Computed values

CsMoCl₃ [P6̄m2]
functional: r²SCAN+rVV10
formation enthalpy: -1.48 eV atom⁻¹